Simulation summary

Formula; Space group; Method; Atomic volume [Å³ per atom]
triclinic GaHg2CuTe2S2; #1; r²SCAN; 26
trigonal MoTiZr; #156; r²SCAN; 18